SmCo2Ge2 (space group I4/mmm) | DFT-PBE | shear modulus μ 71 GPa | tensile modulus 178 GPa
trigonal YBiAl<sub>3</sub>Se<sub>5</sub> (space group P-31m, trigonal) | r2SCAN+rVV10 | volume 27.8 Å3/atom
monoclinic KOsCl<sub>6</sub> (space group C2/m, monoclinic) | DFT-r2SCAN | volume 29.5 Å3/atom
CrB-type YSi | DFT-r2SCAN | ρ<sub>calc</sub> 4.47 g/cc | cohesive energy per atom 5.29 eV/atom | density of states at the Fermi level 0.48 per eV per atom [measured: density 4.54 g/cm³ (BCr type)]